Simulation summary

## stannite-type FeCu2GeSe4
r2SCAN results
V/N: 22 Å^3/atom

## orthorhombic ordered Mg0.5Cd0.5Te in Pmc21, point defect Co_Mg
r²SCAN+rVV10 with HSE06 band edges results
ZPL position for hole capture by a center of charge -1: 1.88 eV
Franck–Condon shift for hole capture at charge -1: 0.19 eV
mean phonon energy ħω for hole capture at q = -1: 18 meV
lower-bound estimate of the Huang–Rhys parameter S for hole trapping in charge state -1: 10.7
classical activation barrier to radiationless hole capture at a centre of charge -1: 3.81 eV
emission peak energy for radiative hole capture in charge state -1: 1.69 eV

## monoclinic MnCuTe4 in P2/m, (10-1) surface plane, terminated by half a layer of Cu over Te
r²SCAN+rVV10 results
magnetization integrated within the sphere around each topmost Mn atom: 3.44 Bohr magnetons

## B-ditantalum pentoxide, point defect Mn_Ta
r²SCAN with HSE06 band edges results
(−2/−3) level relative to the valence band maximum: 3.42 eV
(−2/−3) level's depth below the conduction band minimum: 1.27 eV

## monoclinic SmKP4O12 in C2/c, (010) surface plane, terminated by 2 O over 2 O, from the bulk band edges
r2SCAN results
remark: 4f levels left out
electron affinity: 1.6 eV

## β-trisilicon tetranitride, (Mg_Si + Hf_Si) complex
r2SCAN results
remark: the host may rearrange around Hf_Si–Mg_Si(+1)
(+1/0) level relative to the valence band maximum: -0.09 eV

## α-Al2O3 in R-3c, C on Al's site next to Si on Al's site
r2SCAN results
remark: the host may rearrange around C_Al(-2)
pair binding energy for C_Al⁻² + Si_Al⁺¹ -> (C_Al-Si_Al)⁻¹ (positive means attraction): 1.64 eV

## Ba3NiRu2O9 in P63/mmc, (10-11) surface, ending in half a plane of Ni over Ba2O6, from the bulk band edges
r²SCAN+U results
electron affinity: 3.3 eV